formula; symmetry; case; method; remark; result
a-Si:H with 10 at.% H (H₁₂Si₁₀₈ model); -; reaction Si-H + HBr → Si-Br + H2 of one molecule with one Si-H bond, at one 1.5 Å bond picked as typical, with the attacked Si bonded to H at 1.50, Si at 2.33, Si at 2.35 and Si at 2.48 Å, and the leaving H to 1 Si; r2SCAN+rVV10; "this method missed its lab check on reaction energies; a learned potential made the glass; some cells of the glass have a lower form"; "free energy of reaction (each gas at 1 bar, with the by-product removed to the gas, 25 °C) -0.26 eV; free energy of reaction (each gas at 1 bar, with the by-product removed to the gas, 400 °C) -0.15 eV; free energy of reaction (each gas at 1 bar, with the by-product removed to the gas, 900 °C) -0.04 eV"
HfZrO₄ (hafnium zirconium oxide); No. 7; Ga at the Hf position next to C at the O position, polar orthorhombic phase, Hf and Zr in alternate (001) planes, charge 0, spin 1/2, on the O site with 2 Hf and 1 Zr at a mean 2.11 Å, about C1 symmetry, nucleus: Zr with 7 O at 2.03 to 2.83 Å and 1 C at 2.31 Å, 2.31 Å from the atom with the most spin; r2SCAN on HSE06 geometries; "this charge is never the stable one; the isotropic part is numerically unsure by about 3 MHz; the isotropic part lacks core polarization; in a test radical the isotropic part was over 25% off the all-electron value"; isotropic ⁹¹Zr hyperfine coupling a 14.1 MHz
Ruddlesden-Popper Sr4Ti3O10 with 2 Ba for Sr in 2 formula units; -; lowest arrangement found, stress-free, space group I4mm, the ideal Ruddlesden-Popper cell's axes a ≤ b; DFT-LDA; the same calculation in PBEsol on the r2SCAN+rVV10 structure missed its lab check; "optical permittivity along a 5.85; optical permittivity along b 5.85; optical permittivity along c 5.60"
monoclinic HfO₂; No. 14; O monovacancy next to Sr at the Hf position, charge +1, spin 1/2, on the O site with 3 Hf at a mean 2.08 Å, about C1 symmetry, nucleus: Hf with 7 O at 2.06 to 2.24 Å, 3.54 Å from the atom with the most spin; PBEsol on HSE06 geometries; "this charge is never the stable one; the isotropic part lacks core polarization"; "isotropic ¹⁷⁷Hf hyperfine coupling a -6.66 MHz; axial ¹⁷⁷Hf hyperfine coupling b (A∥ = a + 2b) -0.18 MHz"
the first intermediate in the aqueous cleavage of the Si-N bond of Si(NHSiH3)(NH2)2-NH2 (a cluster model of silicon nitride) by two HF; -; "3 further explicit waters, etchant at 1 mol/L, its parts already together, associative path; at this point: adduct"; ωB97M-V/SMD//B3LYP-D4; -; "Si-N Wiberg bond order (bond to the leaving group) 0.42; intrinsic atomic orbital charge on the central Si 1.77 e; intrinsic atomic orbital charge on the leaving N -0.78 e; Si-F Wiberg bond order (new bond) 0.47"
bare amorphous Al₂O₃ substrate; -; "C atom (in C2H5; bonded to 2 H and C, and to Al of the surface) of reacted ZnEt2 (split into C2H5Zn (on O) and C2H5 (on Al)), coverage 0.90 per nm²"; r2SCAN ΔSCF on r2SCAN+rVV10 geometries; "its lab check passed, but had no case like this; one small patch, and a learned potential made the glass; other products may be lower"; core-level C 1s binding energy (from the vacuum level of the adsorbate-free surface, calibrated to one measured line) 288.95 eV
reaction Ru(Me-amd)2(CO)2* → Ru(Me-amd)(CO)2* + Me-amd* on Ru(0001) precovered with 5.0 CH3 per nm²; -; 1.59 nm² cell, Me-amd: N,N'-dimethylacetamidinate; rev-vdW-DF2; "this method missed its lab check on clean surfaces' barriers; the clean surface was searched harder than the layer; DFT didn't follow the whole path; it binds differently on the clean surface"; energy of the transition state less that on the clean surface, both relative to the gas 2.84 eV
nitrided SiO₂ film on the Si(001) substrate; -; "O atom (bonded to 2 Si at 1.63 to 1.65 Å with an angle of 168°; 2.9 Å from the defect's centre; 1.3 Å into the amorphous SiO2 from the interface) at a regular Si-Si bond with added N (charge 0; spin moment 1 μB; 1.2 Å into the Si from the interface) in a stack"; PBEsol ΔSCF on HSE06 geometries; "atoms' shifts narrowly missed their lab check; one small model of the interface; the mean of any spin-split line"; core-level O 1s binding-energy shift (relative to the same atom without the defect) -0.25 eV
amorphous InGaZnO4 of low density (4.75 g/cm³); -; "Zn atom (bonded to 3 O; 3.97 Å from the defect) at an O vacancy with one H 4.1 Å away (charge +1; as H on metal; the missing O was bonded to 2 Ga and 1 Zn; the metals nearest to the vacant site are Zn at 2.0 Å, Ga at 2.5 Å, Ga at 3.3 Å, In at 3.6 Å and In at 3.7 Å)"; HSE06 on r2SCAN geometries; "such values missed their lab check; a learned potential made the glass; includes a lasting rearrangement of the glass"; quadrupole coupling C_Q of ⁶⁷Zn 50.1 MHz
rhombohedral BaTiO3; R3m; Mn on Ba's site; r2SCAN with HSE06 band edges; "such peaks were too low in GaN; this method missed its lab check on levels"; emission peak if radiative (electron capture at charge +2) 0.94 eV
amorphous InGaO_x (In/Ga = 3/1); -; "O atom (bonded to 1 In and 2 Ga; 2.55 Å from the defect) at an O vacancy holding one H (charge +1; as H on metal; the missing O was bonded to 2 In and 2 Ga; nearest metals Ga at 1.9 Å, In at 2.3 Å, Ga at 2.4 Å, In at 2.5 Å and Ga at 3.4 Å)"; r2SCAN meta-GGA; "such values missed their lab check; a learned potential made the glass; the structure isn't a minimum in HSE06; includes a lasting rearrangement of the glass; the sign means little, as η is near 1"; "quadrupole coupling C_Q of ¹⁷O 5.03 MHz; field-gradient asymmetry η 1"
diamond-cubic Ge; No. 227; substitutional S impurity next to a substitutional Bi impurity, at the measured lattice, charge 0, spin 1/2, about Cs symmetry, nucleus: Ge with 4 Ge at 2.44 to 2.45 Å, 2.44 Å from the atom with the most spin, mean of 2 alike; HSE06 hybrid DFT; "this charge is never the stable one; sensitive to the k-mesh; the isotropic part lacks core polarization"; "principal ⁷³Ge hyperfine value (smallest in size) -18.0 MHz; principal ⁷³Ge hyperfine value (middle in size) -19.0 MHz; principal ⁷³Ge hyperfine value (largest in size) -26.1 MHz"